First-principles data

MeSO3H adsorbed on α-cristobalite SiO2(101) with 2.4 OSiMe3 and 2.4 OH per nm², not dissociated, surface concentration 0.61E14 cm-2 / r2SCAN+rVV10 (remark: distant slab atoms move, so it may depend on the cell's size; one of several forms of this termination) / H-bond distance (shortest), adsorbate O-H donor, H···O acceptor 1.68 Å / largest change in sulfur-oxygen bond length on adsorption -0.045 Å / largest change in oxygen-hydrogen bond length on adsorption 0.030 Å
monoclinic HfO2(010) between TiN(001) electrodes with 3.7 more O per nm², Ti atom (bonded to 1 O at 1.92 Å, 4 N at 1.94 to 2.13 Å and 1 F at 2.33 Å; bonded to the added F; in the electrode's outer plane) at F on N's site (in the electrode's outer plane) in a stack / PBEsol ΔSCF on r2SCAN geometries (remark: atoms' shifts narrowly missed their lab check; one small model of the interface) / Ti 2p3/2 BE (vs. EF, calibrated to one measured line) 455.91 eV / ΔBE of Ti 2p (reference: mean line inside the electrode, defect absent) 0.48 eV / initial-state component of the Ti 2p binding-energy shift, referenced to the average peak position inside the electrode in the defect-free structure 0.41 eV / contribution of final-state effects to the titanium 2p XPS shift from the mean peak position inside the electrode of the defect-free system 0.07 eV